First-principles data

Calculations on Ag2La7Pd2 (space group Imm2) with r2SCAN meta-GGA yield a d_NN(La–Pd) of 2.96 Å and a d_NN(La–Ag) of 3.15 Å. Calculations on BrCuH6N2 (space group C2/c) with r2SCAN+rVV10 shifted to the HSE06 gap yield a long-wavelength refractive index of 1.77, an optical permittivity ε_opt of 3.12, a n(589 nm) of 1.81, a Δn (long-wavelength limit) of 0.171, a 589 nm birefringence of 0.205 and an Abbe no. of 26. Calculations on AsIn3Se4Zn (space group P1) with r2SCAN+rVV10 yield an elastic modulus c44 of 16.4 GPa, an elastic modulus c55 of 28.7 GPa, an elastic modulus c66 of 29.5 GPa, an elastic modulus c14 of 0.1 GPa, an elastic modulus c15 of 0.2 GPa and an elastic modulus c16 of 0.1 GPa. Calculations on Sc2Mn2Ga2C (space group C2/m) with r2SCAN meta-GGA (remark: metallic, and in good metals electrons carry most of the heat) yield a bulk/shear modulus ratio of 1.37, a speed of longitudinal sound waves of 5.83 km/s, a transverse wave speed c_T of 3.55 km/s, a mean sound velocity v_m of 3.92 km/s, a T_D of 467 K and a minimum lattice thermal conductivity κ_min of 1.2 W/(m·K). Calculations on the 99Ru nuclear gamma resonance (NGR) spectrum of Ga2RuZr (space group P2_1/m) with r2SCAN meta-GGA yield a δ_IS (Ru, rel. to Ru metal) of -0.33 mm/s, a Ru Mössbauer quadrupole coupling constant e²qQ of 0.39 mm/s, an EFG V_zz (Ru) of 5.07 ×10²¹ V/m² and a Ru-site field-gradient asymmetry parameter of 0.65. With r2SCAN meta-GGA, we obtain for LaRhAgGa2 (space group P4/nmm) an electron occupation of the 5d subshell per lanthanum atom of 2.0, a centroid of the occupied La 5d PDOS (E_F = 0) of -2.52 eV, an electron occupation of the 4f subshell per lanthanum atom of 0.2, a centroid of the occupied La 4f PDOS (E_F = 0) of -1.72 eV, an electron occupation of the 4d subshell per rhodium atom of 8.3 and a centroid of the occupied Rh 4d PDOS (E_F = 0) of -2.62 eV. With r2SCAN meta-GGA, we obtain for YVGe (space group P4/nmm) a reflectance trough wavelength of 400 nm and a reflectance R(λ_dip) of 38 %. With r2SCAN meta-GGA, we obtain for As2IrRuSr (space group I-4m2) an electron occupation of the 4p subshell per arsenic atom of 3.7 and a centroid of the occupied As 4p PDOS (E_F = 0) of -4.64 eV.